La2MnCoSi2 (P-4m2, #115), +3.6% uniaxial strain parallel to [110]
functional: GGA-PBEsol
remark: doubtful
uniaxial stress σ (positive in tension): 6.237 GPa

Co3Pt2Pd (P4/mmm, #123), -0.8% uniaxial strain parallel to [110]
functional: SevenNet-l3i5 (machine-learned potential)
uniaxial stress σ (positive in tension): -0.927 GPa

Mn3NiN (manganese nickel nitride) (P4/mmm, #123), +0.5% uniaxial strain parallel to [110]
functional: GGA-PBEsol
remark: doubtful
uniaxial stress σ (positive in tension): 1.600 GPa

ScIn3O6 (R3), +2% uniaxial strain along [11-20], other dimensions held
functional: LDA
uniaxial stress σ (positive in tension): 5.964 GPa

alpha-caesium tin iodide, -2% uniaxial strain parallel to [001]
functional: GGA-PBEsol
uniaxial stress σ (positive in tension): -0.845 GPa

LiLaBi2 (P4/nmm), +1.5% uniaxial strain along [110]
functional: GGA-PBEsol
uniaxial stress σ (positive in tension): 0.880 GPa

BaCuF4 (Cmc21, #36), uniaxial ε_[100] = +2%, ε⊥ = 0
functional: GGA-PBEsol
remark: doubtful
uniaxial stress σ (positive in tension): 1.725 GPa

BiSbTe3 (P2/m, #10), +3% uniaxial strain parallel to [010]
functional: PBE+D3
uniaxial stress σ (positive in tension): 1.494 GPa

MoWTe4 (C2/m), +3.6% uniaxial strain along [010]
functional: rev-vdW-DF2
uniaxial stress σ (positive in tension): 3.682 GPa

AlCu (R-3m, #166), -1.2% uniaxial strain parallel to [0001]
functional: rVV10
remark: doubtful
uniaxial stress σ (positive in tension): -2.304 GPa

BaSrHfTiO6 (Cm, #8), -1% uniaxial strain parallel to [001]
functional: GGA-PBE
uniaxial stress σ (positive in tension): -2.513 GPa

Sn2GeTe3 (P-3m1, #164), +2% uniaxial strain parallel to [0001]
functional: GGA-PBEsol
uniaxial stress σ (positive in tension): 1.061 GPa